DFT results

Within LAK on r2SCAN geometries, an In atom (bonded to 6 O at 2.12 to 2.63 Å) in amorphous oxide of In and Ga in the atomic ratio 2:1 (no defects, quench #3) (remark: such values missed their lab check, which had only other elements; a learned potential made the glass) is found to have an indium-115 quadrupolar coupling C_Q of -192 MHz.

Within r²SCAN, an In atom (bonded to 5 O; to 6 O without the defect; 2.81 Å from the defect) at an O vacancy (charge 0; the missing O was bonded to 4 In; nearest metals In at 2.0 Å, In at 2.1 Å, In at 2.3 Å, In at 2.8 Å and In at 3.4 Å) in amorphous In2O3 (remark: such values missed their lab check, which had only other elements; a learned potential made the glass; the structure isn't a minimum in HSE06; it may ionize in a larger cell; the sign means little, as η is near 1) is found to have an indium-115 quadrupolar coupling C_Q of 52 MHz and an EFG asymmetry parameter η of 0.90.

Within LAK on r2SCAN geometries, an In atom (bonded to 5 O; to 4 O without the defect; 2.66 Å from the defect) at interstitial H (charge -1; as a hydroxyl; nearest metals Zn at 2.5 Å, In at 2.7 Å, In at 2.8 Å, In at 3.0 Å and Zn at 3.1 Å) in In-Ga-Zn oxide (amorphous, 2:1:2 metal atomic ratio) (remark: such values missed their lab check, which had only other elements; a learned potential made the glass; metals trap two of the electrons, and in HSE06 such forms are almost never as stable as charge +1; includes a lasting rearrangement of the glass) is found to have an indium-115 quadrupolar coupling C_Q of 209 MHz.

Within HSE06 on r2SCAN geometries, an In atom (bonded to 5 O and 1 H; to 6 O without the defect; 2.16 Å from the defect) at interstitial H (charge -1; as H on metal; nearest metals Ga at 1.7 Å, In at 2.2 Å, Ga at 2.8 Å, Zn at 2.9 Å and In at 3.0 Å) in In-Ga-Zn oxide (amorphous, 2:3:1 metal atomic ratio) (remark: such values missed their lab check, which had only other elements; a learned potential made the glass; usually not the lowest form at this charge; includes a lasting rearrangement of the glass) is found to have an indium-115 quadrupolar coupling C_Q of 113 MHz.